First-principles data

triclinic CaGe2O5 by DFT-PBEsol (remark: without LO-TO splitting) => highest zone-center phonon 840 cm⁻¹
CuIr (space group R-3m) by PBEsol+SOC => density of states within about 0.2 eV of the Fermi level 1.059 states/eV per atom
Mg3SnTe4 (space group R-3m) by MACE-MPA-0 (machine-learned potential) => formation energy -0.69 eV per atom
AgAu4Mg2 (space group I4/mmm) by r²SCAN+rVV10 => density of states within about 0.2 eV of the Fermi level 0.318 states/eV per atom
Sc3TiSn2N2 (space group P3m1) by MACE-MPA-0 (machine-learned potential) => lowest optical phonon at the zone centre (negative if imaginary) 60.76 cm⁻¹
SrTa2O6 (space group C2/m) by DFT-PBEsol (remark: without LO-TO splitting) => highest zone-center phonon 843 cm⁻¹
Ca5OSb2Te (space group P4/mmm) by DFT-PBEsol (remark: without LO-TO splitting) => highest zone-center phonon 364 cm⁻¹
Ra2TlTaO6 (space group Fm-3m) by r²SCAN-L => electron effective mass 0.34 electron masses
Nb2O8PbSr (space group C2/m) by DFT-HSE06 (remark: without LO-TO splitting) => highest zone-center phonon 927 cm⁻¹
Tl2AgIrCl6 (space group P-3m1) by WC => hole mass (harmonic mean over directions) 2.186 m_e
Sn5Ge2Si3 (space group Imm2), -0.8% biaxial strain in the (100) plane by HISS (remark: doubtful) => calculated smallest direct gap 0.256 eV
silver tetrachloroaurate (AgAuCl4) (space group C2/c), +2% equibiaxial strain in (001), other strain components zero by rVV10 => lowest optical phonon at the zone centre (negative if imaginary) 25.85 cm⁻¹